Simulation summary

[DFT-HSE06] GeTe2 (I-42d), (110) surface plane, film 12.4 angstroms in thickness (remark: doubtful: it includes the strain energy of another functional's geometry): surface energy = 0.38 J/m²